Within r²SCAN on HSE06 geometries, a C antisite on the Si site next to P substituting for Si in 4H-SiC in P6$_3$mc, hexagonal (4H polytype, charge 0, spin 1/2, on the quasi-cubic site of Si and the quasi-cubic site of Si, about C1 symmetry, nucleus: C with 3 C at 1.56 to 1.57 Å, part of the defect and with the most spin) (remark: this charge is never the stable one; in a test radical the isotropic part was over 25% off the all-electron value) is found to have an isotropic ¹³C hyperfine coupling a of 179 MHz and an axial ¹³C hyperfine coupling b (A∥ = a + 2b) of 63.6 MHz.
Within HSE, substitutional Ni in diamond (C) (charge -2, spin 1, about C3v symmetry, nucleus: C with 4 C at 1.48 to 1.56 Å, 2.51 Å from the atom with the most spin, mean of 3 alike) is found to have an isotropic ¹³C hyperfine coupling a of 6.83 MHz, an axial ¹³C hyperfine coupling b (A∥ = a + 2b) of 1.15 MHz, a net spin on the atom (in its Voronoi cell) of 0.013 electrons, a net s spin on the atom (in its PAW sphere) of 0.002 electrons and a net p spin on the atom (in its PAW sphere) of 0.005 electrons.